DFT results

compound & space group & system & functional & E_vac − E_CBM [eV] \\
\hline
PtPdSe4 & C2/m & sheet, 1 layer & r²SCAN+D3(BJ) & 4.92 \\